Simulation summary

## TiPrO₂S (P4/mmm, no. 123)
DFT-PBE results
remark: not the ground state
net spin moment: 0.50 μ_B/atom

## Na8Ni5O10 (Cm)
DFT (r2SCAN) results
net spin moment: 0.09 μ_B/atom

## FeNaBr₄ (P4/mmm, no. 123)
DFT-PBEsol results
net spin moment: 0.00 μ_B/atom

## NbVO₄ (Cmmm, no. 65), +3.6% biaxial strain in the (001) plane, other dimensions held
DFT-PBE results
net spin moment: 0.31 μ_B/atom

## Co₂Mg₄O₇ (Cmc2₁, no. 36)
DFT (r2SCAN) results
net spin moment: 0.00 μ_B/atom

## cubic Laves phase Co₂Nb
DFT-PBE results
remark: doubtful
net spin moment: 0.04 μ_B/atom

## Fe₂SiP (Pmc2₁, no. 26), spins ferromagnetic
DFT (r2SCAN) results
net spin moment: 0.40 μ_B/atom

## VTiO₄, 2D form, -1.5% uniaxial strain in its plane, at right angles to a shortest lattice vector
DFT-PBEsol results
net spin moment: 0.17 μ_B/atom

## Ti₂MgO₄ spinel (Fd3̄m, no. 227), -1% biaxial strain in the (001) plane
DFT (r2SCAN) results
net spin moment: 0.27 μ_B/atom

## Eu2SrCo6P6 (Immm)
PBE+U results
net spin moment: 1.11 μ_B/atom

## hcp Ni (P63/mmc), +3% biaxial strain in the (0001) plane
revPBE results
net spin moment: 0.66 μ_B/atom
experiment: unstrained Ni (fcc, Fm-3m): saturation moment per atom = 0.6 μB

## KMgFeF6 (Imma)
PBE+U results
net spin moment: 0.00 μ_B/atom

## NiPtFe (P3m1, no. 156), on the lattice of FeCoNi
DFT-PBE results
net spin moment: 1.10 μ_B/atom

## ZrCoH₃ (zirconium cobalt trihydride) (Cmcm, no. 63), +2.25% shear strain between [001] and [010]
DFT-PBE results
net spin moment: 0.15 μ_B/atom

## InAuPdCo (F4̄3m, no. 216), at 4 GPa
DFT-PBEsol results
net spin moment: 0.39 μ_B/atom

## CoFe (Cmmm)
DFT-PBE results
net spin moment: 2.16 μ_B/atom
experiment: CoFe (Pm-3m): saturation moment per atom = 2.4 μB (nearly complete atomic order)